tetragonal FePtCu2 intermetallic in P4mm, (1 1 0) facet, 7.6 Å thick
functional: PBEsol
⟨dNN⟩: 2.471 Å
slab thickness between the outermost nuclei: 5.737 Å
min. internuclear distance: 2.406 Å

tetragonal Nb4W5 intermetallic in I4/mmm, (1 0 0) facet, 4.8 Å thick
functional: r²SCAN
⟨dNN⟩: 2.649 Å
slab thickness between the outermost nuclei: 2.859 Å
min. internuclear distance: 2.588 Å